First-principles data

Crystal & Space group & System & Functional & Remark & Result \\
\hline
bare hexagonal La2O3(0001) & - & C atom (bonded to 3 H and N; one of 2 alike) of intact adsorbed SiMe3(NMe2), coverage 0.83 per nm² & r2SCAN ΔSCF on r2SCAN+rVV10 geometries & not checked against measurements & C 1s core-level shift in the initial-state approximation, referenced to C bonded to 3 H and N in gaseous Me3SiNMe2 0.49 eV \\
monolayer NbOCl₂ (NbOI₂ type) & - & -2% in-plane biaxial strain, relaxed starting from a polar phase & HSE06 on r2SCAN+rVV10 geometries & not checked against measurements; it has no polar well & S-point valence band edge referenced to the upper vacuum level -6.792 eV; CBM energy at the Y point referenced to the top-surface vacuum level -5.015 eV \\
reaction of [Zr(OH)₄(H₂O)₂] with C₄H₆O₅ in water to give [Zr(C₄H₄O₅)(OH)₂(H₂O)₂] and 2 H₂O & - & ligand, in any protonation state: L-malate & ωB97M-V/SMD//B3LYP-D4 with no outer waters & not checked against measurements, and ωB97M-V/SMD's mean absolute error on binding constants is 9.3 log units & decimal logarithm of the equilibrium constant K at 25 °C 10.0; standard reaction free energy ΔG° at 25 °C -56.8 kJ mol⁻¹ \\
cubic Co & Fm3̄m & tensile axis ∥ [110], all other σ_ij = 0 & PBEsol & - & effective elastic modulus of the slowest sound wave at tensile strain ε = 5% 42.1 GPa \\
the aqueous equilibrium [Ir(H2O)6]³⁺ + C2H2N3⁻ ⇌ [Ir(C2H3N3)(OH)(H2O)4]²⁺ + H2O & - & ligand, in any protonation state: 1,2,4-triazole & DLPNO-CCSD(T)/CBS//B3LYP-D4 plus ωB97M-V/SMD solvation with no outer waters & the same calculation in ωB97M-V/SMD missed its lab check; the method's mean absolute error on like measurements is 9.5 log units & base-10 logarithm of the binding constant K at 25 °C 29.3 \\
amorphous InGaZnO_x (In/Ga/Zn molar ratio 1/2/1) & - & O atom (bonded to 1 In, 1 Ga and 1 Zn; 3.52 Å from the defect) at interstitial H (charge +1; as a hydroxyl; nearest metals Ga at 2.4 Å, Ga at 2.5 Å, In at 2.6 Å, Ga at 2.7 Å and In at 3.0 Å) & HSE06 on r2SCAN geometries & such values missed their lab check; a learned potential made the glass & ¹⁷O quadrupolar coupling constant C_Q 5.69 MHz \\
monoclinic Ga₂O₃ & - & Be–Si complex (Be(Ga)–Si(Ga)), charge +1, spin 1/2, on the Ga site with 4 O at a mean 1.84 Å and the Ga site with 4 O at a mean 1.84 Å, about Cs symmetry, nucleus: Ga with 6 O at 1.92 to 2.08 Å, 4.2 Å from the atom with the most spin, mean of 2 alike & HSE06 & - & nuclear quadrupole coupling constant (NQCC) of gallium-69 21.3 MHz; quadrupolar asymmetry parameter η_Q 0.22; local spin population from Voronoi analysis 0.000 electrons \\
the first transition state in the aqueous cleavage of the Si-Si bond of SiH2(SiH3)-SiH3 (a cluster model of silicon) by OH⁻ & - & no further explicit waters, etchant at 1 mol/L, associative path; at this point: Si-O forms & B3LYP-D4/C-PCM & - & r(Si–Si_leaving) 2.344 Å; magnitude of the unstable-mode frequency 51 cm-1; Si-O distance (forming bond) 3.123 Å; angle θ between the incipient bond and the bond to the leaving group (LG) 71 ° \\
gas-phase protolysis TiCpCl3 + CH3OH → Ti(CH3O)Cl3 + CpH & - & - & PW6B95-D3(BJ)//ωB97X-D3(BJ) & the same calculation in ωB97M-V missed its lab check on transition metals' reaction enthalpies & enthalpy of reaction at 298 K 20.5 kJ mol⁻¹ \\
amorphous indium-gallium oxide (1:5 In:Ga) & - & Ga atom (bonded to 4 O; 2.84 Å from the defect) at an O vacancy with two H 4.2 and 7.2 Å away (charge +2; as one H on metal and a hydroxyl; the missing O was bonded to 3 Ga; the metals nearest to the vacant site are Ga at 1.9 Å, Ga at 2.2 Å, Ga at 2.3 Å, Ga at 3.0 Å and Ga at 3.0 Å) & LAK on r2SCAN geometries & such values missed their lab check; a learned potential made the glass & ⁷¹Ga NMR quadrupolar coupling parameter C_Q -15.2 MHz \\
polar Pca2₁ Hf₀.₅Zr₀.₅O₂ containing La on 12.5% of cation sites together with compensating O-site vacancies on 3.12% of O sites & - & polar-phase (111) in-plane lattice, ε_∥ = +2%, this phase in its lowest-energy epitaxial orientation, single quasirandom Hf₁₄Zr₁₄La₄O₆₂ supercell & r2SCAN+rVV10 & the best-oriented polar phase is strongly distorted & cell volume normalized per cation site 35.61 Å3; average biaxial film stress σ_f (compressive negative) 5.3 GPa \\
(101) face of alpha-cristobalite SiO₂ carrying 4.9 hydroxyls per square nanometre as single silanols & - & O atom (in C4H10BO2; bonded to B and C; one of 2 alike) of the adsorbed product of the step O-H* + B(OEt)3 → O-B(OEt)2* + EtOH, at a coverage of 0.61/nm² & r2SCAN+rVV10 & the product may have lower forms & length of the O–B bond 1.35 Å; length of the O–C bond 1.44 Å; vertical position with respect to the top non-H surface atom prior to adsorption 1.8 Å \\
clean (110) surface of InP & - & reaction Zn(CH3)2(g) → ZnCH3* + CH3* (dissociative adsorption; ZnCH3 goes to the P atom and CH3 to the In atom) at two top atoms that face each other across a trough (bare In and bare P), 1.47 nm² surface cell & RPBE//r2SCAN+rVV10 & r2SCAN+rVV10 missed its lab check on barriers & forward reaction barrier from the adsorbed state -0.16 eV; energy of the transition state above the separated reactants 0.15 eV; barrier for the reverse reaction 0.19 eV; E_a,overall (largest energy increase from any state to a later one) 0.31 eV \\
sapphire (Al₂O₃) & - & As dopant on an O site (As(O)), total magnetic moment 1 μB for q = +2 and 0 μB for q = +1 & HSE06 + one-dimensional multiphonon theory & one charge is never the lowest (negative U); such values missed their lab check badly, and real capture can be far faster & direct MPE hole capture cross section at room temperature (initial charge +1) 1.8e-23 cm²; direct MPE hole capture cross section at 450 K (initial charge +1) 1.7e-22 cm²; direct multiphonon hole capture coefficient at room temperature for the defect in charge state +1 1.5e-16 cm³/s; apparent activation energy E_σ for hole capture at charge +1, from the cross-section near 300 K 0.13 eV \\
monoclinic HfO₂ & P2₁/c & N–Zr complex (N(O)–Zr(Hf)), charge 0, spin 1/2, on the O site with 3 Hf at a mean 2.08 Å, about C1 symmetry, nucleus: Hf with 6 O at 2.04 to 2.23 Å and 1 N at 2.10 Å, 2.1 Å from the atom with the most spin & HSE06 & this charge is never the stable one & local spin population from Voronoi analysis -0.002 electrons; l = 0 projected spin population in the atom's PAW sphere -0.001 electrons; d-orbital spin population in the atom's PAW sphere -0.005 electrons \\
rs-GaN with 12.5 cation% Ca and 12.5 cation% Sn & - & zero stress, one Ga₃₆Ca₆Sn₆N₄₈ special quasirandom structure (SQS) & r2SCAN+rVV10 & not checked against measurements & cell parameter a 4.426 Å \\